Simulation summary

GGA-PBEsol run on FeCoAs2 in Pmn21, +1.2% biaxial strain in the (001) plane finished: unit-cell edge length a = 3.440 Å, lattice parameter b = 5.259 Å, c = 5.743 Å, density = 8.460 g/cc, mean NN distance = 2.293 Å, shortest Fe–X distance (X in the first shell) = 2.297 Å
GGA-PBE run on Mo1 N2 Zr1 in P-6m2, hexagonal finished: calculated electronic band gap = 0.00 eV
GGA-PBE run on AgFeO2 in Cmcm finished: maximum first-shell bond length around oxygen = 2.103 Å
revPBE run on Nb1 O8 Ti3 in C2/m, monoclinic, -1.2% uniaxial strain along [100] (remark: doubtful: the run may have ended in a false, metastable or unconverged electronic or spin state) finished: highest spin magnetic moment among all atomic sites = 0.016 μB